First-principles data

Task: estimate the PBEsol result for TiMnRuSn(110) surface (space group F-43m) (d_slab = 6.5 Å).
Answer: work function 4.48 eV

Task: estimate the LDA result for the (100) surface of cherepanovite (rhodium monoarsenide) (d_slab = 5.6 Å).
Answer: work function 5.18 eV

Task: estimate the PBEsol result for a (100) film of Ca3Mg2Al7 (about 14 Å thick, orientation given in the ordered crystal's axes, with gallium in place of the outermost aluminum) (remark: doubtful: a label or description may not fit the structure that was computed).
Answer: work function 3.41 eV

Q: What does r2SCAN give for La2NiS(001) surface (space group Cmcm) (d_slab = 8.2 Å)?
A: The work function is 2.63 eV.

Q: What does HSE06 give for the (100) surface of SrZn3 (space group C2/m) (15.2 Å film)?
A: The work function is 2.87 eV.

Q: What does r2SCAN give for a (100) film of SrCuZnGe2 (~9 Å thick, indexed on the ordered crystal's axes)?
A: The work function is 3.82 eV.

Q: What does r2SCAN give for FeCoPt2(010) surface (space group Cm) (d_slab = 4.0 Å)?
A: The work function is 4.64 eV.

Q: What does N12 give for a (001) film of LaPd4Sn6 (~10 Å thick, indexed on the ordered crystal's axes)?
A: The work function is 4.06 eV.

Task: estimate the r2SCAN+rVV10 result for NiCu3(100) surface (space group I4/mmm) (d_slab = 5.3 Å).
Answer: work function 4.81 eV

Q: What does HISS give for the (110) surface of PaO2 (space group Fm-3m) (9.5 Å film)?
A: The work function is 2.15 eV.

Task: estimate the TASK result for TaNi3(0001) surface (space group P63/mmc) (d_slab = 8.5 Å).
Answer: work function 4.61 eV

Task: estimate the HSE06 result for Mg4Pd3Au(11-20) surface (space group R-3m) (d_slab = 4.5 Å).
Answer: work function 3.81 eV